First-principles data

CaMnCl4 (Fdd2, no. 43); r2SCAN+U; net spin moment: 0.00 Bohr magnetons per atom
Ca3Ni2Be2P4 (P-3m1, no. 164); r2SCAN; net spin moment: 0.00 Bohr magnetons per atom
KCr3S5 (P2_1/m, no. 11); PBE; net spin moment: 0.00 Bohr magnetons per atom
BeB2C2 (Pnma, no. 62); r2SCAN; net spin moment: 0.00 Bohr magnetons per atom